Calculated properties

With r2SCAN with half a core hole, we obtain for an O atom (neighbours Ga at 1.84 Å (which has 4 O), Ga at 2.05 Å (5 O), Zn at 2.14 Å (5 O), Zn at 2.34 Å (4 O)) in amorphous In-Ga-Zn-O (In:Ga:Zn = 2:3:1) (non-defective cell, melt-quench realization 3, spectrum broadened by 1 eV, photon energies calibrated using the experimental ZnO peak) (remark: such values missed their lab check; a learned potential made the glass) a photon energy at which the O K-edge absorption cross section first reaches 0.25 Mb of 532.23 eV, a center of mass of the O K-edge XAS spectrum between 528 and 548 eV of 538.66 eV, a 1st peak energy in O K-XANES (of 2 peaks) of 535.1 eV and an O K-edge XAS peak position (peak 2 of 2) of 541.2 eV. With LAK with a full core hole on r2SCAN geometries, we obtain for an O atom (neighbours Ga at 1.80 Å (which has 4 O), Ga at 1.85 Å (4 O), In at 2.24 Å (6 O); 1.92 Å from the defect) at an O vacancy (charge +2; the missing O was bonded to 3 Ga; nearest metals Ga at 2.2 Å, Ga at 2.5 Å, Ga at 2.6 Å, Ga at 2.8 Å and Ga at 3.1 Å) in non-crystalline In-Ga oxide of metal composition In:Ga = 2:1 (convolved with a 1 eV broadening function, energies calibrated on the observed peak of ZnO) (remark: such values missed their lab check; a learned potential made the glass; the structure isn't a minimum in HSE06) a photon energy at which the O K-edge absorption cross section first reaches 0.25 Mb of 532.18 eV, a center of mass of the O K-edge XAS spectrum between 528 and 548 eV of 538.87 eV, a 1st peak energy in O K-XANES (of 4 peaks) of 533.8 eV, an O K-edge XAS peak position (peak 2 of 4) of 538.1 eV, an energy position of peak 3 of 4 in the O K-edge absorption spectrum of 544.1 eV and a X-ray absorption peak energy E<sub>p</sub> (O K edge, 4th of 4 peaks) of 546.4 eV. Calculations on an O atom (neighbours Ga at 1.77 Å (which has 3 O), Zn at 1.96 Å (4 O), Zn at 2.02 Å (4 O); 1.86 Å from the defect) at an O vacancy (charge +2; the missing O was bonded to 1 Ga and 2 Zn; nearest metals Zn at 2.0 Å, Ga at 2.0 Å, Zn at 2.5 Å, Zn at 3.2 Å and Ga at 3.2 Å) in amorphous Ga-Zn oxide (Ga:Zn = 1:5) (1 eV broadening, energy scale calibrated to ZnO's measured peak) with r2SCAN with half a core hole (remark: such values missed their lab check; a learned potential made the glass) yield a photon energy at which the O K-edge absorption cross section first reaches 0.25 Mb of 531.04 eV, a center of mass of the O K-edge XAS spectrum between 528 and 548 eV of 538.82 eV, a 1st peak energy in O K-XANES (of 5 peaks) of 532.6 eV, an O K-edge XAS peak position (peak 2 of 5) of 534.8 eV, an energy position of peak 3 of 5 in the O K-edge absorption spectrum of 537.4 eV and a X-ray absorption peak energy E<sub>p</sub> (O K edge, 4th of 5 peaks) of 542.7 eV. Calculations on the O atom (of those within 4 Å) whose 1s level changes most at an O vacancy (charge 0) in a-InGaZnO<sub>4</sub> model prepared by cooling at 3 K/ps with LAK with a full core hole on r2SCAN geometries (remark: such values missed their lab check; a learned potential made the glass; some sites may ionize in a larger cell; some sites include a lasting rearrangement of the glass) yield a ⟨E<sub>onset</sub>⟩ of the O K edge (mean of 31 sites, σ<sub>abs</sub> = 0.25 Mb, broadening 1 eV, aligned to exp. ZnO peak) of 531.82 eV, a minimum O K-edge absorption onset over 31 sites (cross-section threshold 0.25 Mb, 1 eV broadening, calibrated to the measured ZnO peak) of 531.00 eV, a maximum O K-edge absorption onset over 31 sites (cross-section threshold 0.25 Mb, 1 eV broadening, calibrated to the measured ZnO peak) of 532.97 eV, an O K-edge onset std. dev. (1σ, 31 sites) of 0.49 eV and an average O K-edge XAS onset for the 5 atoms with 1 In and 2 Ga nearest neighbors (σ<sub>abs</sub> = 0.25 Mb, 1 eV broadening, calibrated against the measured peak of ZnO) of 532.03 eV. With LAK with a full core hole on r2SCAN geometries, we obtain for an O atom (neighbours Ga at 1.86 Å (which has 4 O), Zn at 1.94 Å (4 O), Zn at 2.01 Å (4 O), In at 2.32 Å (6 O)) in amorphous In-Ga-Zn-O (In:Ga:Zn = 1:1:2) (non-defective cell, melt-quench realization 7, spectrum broadened by 1 eV, photon energies calibrated using the experimental ZnO peak) (remark: such values missed their lab check; a learned potential made the glass) a photon energy at which the O K-edge absorption cross section first reaches 0.25 Mb of 532.75 eV, a center of mass of the O K-edge XAS spectrum between 528 and 548 eV of 538.45 eV, a 1st peak energy in O K-XANES (of 2 peaks) of 534.6 eV and an O K-edge XAS peak position (peak 2 of 2) of 537.4 eV. Calculations on an O atom (neighbours Zn at 1.95 Å (which has 3 O), Zn at 1.96 Å (4 O), Zn at 1.98 Å (5 O), Zn at 1.99 Å (4 O); 2.65 Å from the defect) at an O vacancy (charge 0; the missing O was bonded to 1 Ga and 3 Zn; nearest metals Zn at 1.4 Å, Ga at 1.7 Å, Zn at 1.9 Å, Zn at 2.4 Å and Zn at 3.4 Å) in non-crystalline Ga-Zn oxide of metal composition Ga:Zn = 1:2 (convolved with a 1 eV broadening function, energies calibrated on the observed peak of ZnO) with r2SCAN with a full core hole (remark: such values missed their lab check; a learned potential made the glass) yield a photon energy at which the O K-edge absorption cross section first reaches 0.25 Mb of 531.95 eV, a center of mass of the O K-edge XAS spectrum between 528 and 548 eV of 538.81 eV, a 1st peak energy in O K-XANES (of 3 peaks) of 534.5 eV, an O K-edge XAS peak position (peak 2 of 3) of 537.6 eV and an energy position of peak 3 of 3 in the O K-edge absorption spectrum of 543.9 eV. Calculations on an O atom (neighbours Ga at 1.94 Å (which has 5 O), In at 2.10 Å (6 O), Ga at 2.13 Å (6 O), In at 2.14 Å (5 O)) in non-crystalline In-Ga oxide of metal composition In:Ga = 1:2 (quenched structure 1 without defects, reorganized into a lower-energy form, spectrum broadened by 1 eV, energy scale aligned using the measured ZnO peak) with LAK with a full core hole on r2SCAN geometries (remark: such values missed their lab check; a learned potential made the glass) yield a photon energy at which the O K-edge absorption cross section first reaches 0.25 Mb of 531.73 eV, a center of mass of the O K-edge XAS spectrum between 528 and 548 eV of 538.64 eV, a 1st peak energy in O K-XANES (of 2 peaks) of 533.3 eV and an O K-edge XAS peak position (peak 2 of 2) of 538.7 eV. Calculations on an O atom (neighbours Ga at 1.93 Å (which has 5 O), Ga at 1.95 Å (4 O), Zn at 1.98 Å (4 O), Zn at 2.16 Å (5 O)) in amorphous In-Ga-Zn-O (In:Ga:Zn = 1:2:1) (non-defective cell, melt-quench realization 5, spectrum broadened by 1 eV, photon energies calibrated using the experimental ZnO peak) with LAK with a full core hole on r2SCAN geometries (remark: such values missed their lab check; a learned potential made the glass) yield a photon energy at which the O K-edge absorption cross section first reaches 0.25 Mb of 532.53 eV, a center of mass of the O K-edge XAS spectrum between 528 and 548 eV of 538.75 eV and an O K-edge XAS peak position (only peak) of 535.3 eV. Calculations on an O atom (neighbours Ga at 1.83 Å (which has 4 O), Ga at 1.87 Å (5 O), Ga at 2.26 Å (6 O)) in amorphous In-Ga-Zn-O (In:Ga:Zn = 1:4:1) (non-defective cell, melt-quench realization 8, spectrum broadened by 1 eV, photon energies calibrated using the experimental ZnO peak) with LAK with a full core hole on r2SCAN geometries (remark: such values missed their lab check; a learned potential made the glass) yield a photon energy at which the O K-edge absorption cross section first reaches 0.25 Mb of 532.04 eV, a center of mass of the O K-edge XAS spectrum between 528 and 548 eV of 538.39 eV, a 1st peak energy in O K-XANES (of 3 peaks) of 534.9 eV, an O K-edge XAS peak position (peak 2 of 3) of 540.0 eV and an energy position of peak 3 of 3 in the O K-edge absorption spectrum of 545.5 eV. With LAK with a full core hole on r2SCAN geometries, we obtain for an O atom (neighbours Ga at 1.91 Å (which has 5 O), Zn at 1.98 Å (4 O), Zn at 2.00 Å (5 O), Zn at 2.02 Å (4 O)) in non-crystalline Ga-Zn oxide of metal composition Ga:Zn = 1:1 (non-defective cell, melt-quench realization 8, spectrum broadened by 1 eV, photon energies calibrated using the experimental ZnO peak) (remark: such values missed their lab check; a learned potential made the glass) a photon energy at which the O K-edge absorption cross section first reaches 0.25 Mb of 532.21 eV, a center of mass of the O K-edge XAS spectrum between 528 and 548 eV of 538.83 eV, a 1st peak energy in O K-XANES (of 4 peaks) of 535.7 eV, an O K-edge XAS peak position (peak 2 of 4) of 537.4 eV, an energy position of peak 3 of 4 in the O K-edge absorption spectrum of 541.5 eV and a X-ray absorption peak energy E<sub>p</sub> (O K edge, 4th of 4 peaks) of 544.7 eV. With r2SCAN with a full core hole, we obtain for an O atom (neighbours Zn at 1.97 Å (which has 4 O), Zn at 1.98 Å (4 O), Zn at 2.00 Å (4 O), Zn at 2.02 Å (4 O)) in non-crystalline In-Zn oxide of metal composition In:Zn = 1:2 (non-defective cell, melt-quench realization 1, spectrum broadened by 1 eV, photon energies calibrated using the experimental ZnO peak) (remark: such values missed their lab check; a learned potential made the glass) a photon energy at which the O K-edge absorption cross section first reaches 0.25 Mb of 532.26 eV, a center of mass of the O K-edge XAS spectrum between 528 and 548 eV of 538.26 eV, a 1st peak energy in O K-XANES (of 3 peaks) of 534.3 eV, an O K-edge XAS peak position (peak 2 of 3) of 536.9 eV and an energy position of peak 3 of 3 in the O K-edge absorption spectrum of 545.9 eV. With LAK with a full core hole on r2SCAN geometries, we obtain for an O atom (neighbours Ga at 1.85 Å (which has 4 O), Zn at 1.92 Å (5 O), In at 2.17 Å (6 O)) in amorphous In-Ga-Zn oxide (In:Ga:Zn = 4:1:1) (defect-free, quenched sample 6, 1 eV broadening, energy scale calibrated to ZnO's measured peak) (remark: such values missed their lab check; a learned potential made the glass) a photon energy at which the O K-edge absorption cross section first reaches 0.25 Mb of 532.21 eV, a center of mass of the O K-edge XAS spectrum between 528 and 548 eV of 538.47 eV, a 1st peak energy in O K-XANES (of 3 peaks) of 534.6 eV, an O K-edge XAS peak position (peak 2 of 3) of 537.7 eV and an energy position of peak 3 of 3 in the O K-edge absorption spectrum of 545.0 eV.